DFT results

Calculations on the reaction Ru(tmm)(CO)3 → C7H5O3Ru* + H* (by C-H scission; Ru(tmm)(CO)3 = tricarbonyl(trimethylenemethane)ruthenium) at a full inhibitor layer of pyridine (bound by pyridine → pyridine*; 2.5 per nm²) on bare Ru(0001) (1.57 nm² cell) with r²SCAN+rVV10 (remark: an unconfirmed saddle; the inhibitors move aside, over an unknown barrier) yield a reacting C-H distance at the transition state of 1.56 Å, a reacting H-Ru distance at the transition state of 1.62 Å and a reacting C-Ru distance at the transition state of 2.07 Å.